Task: estimate the DFT-PBEsol result for Co6MgSi5Ge in P-6m2.
Answer: crystal density 6.421 g cm⁻³, avg. NN distance rNN 2.344 Å, lattice parameter a 4.868 Å, length of lattice vector c 7.448 Å, average distance from Ge to its 6 nearest neighbors 2.358 Å and average distance from Si to its 6 nearest neighbors 2.397 Å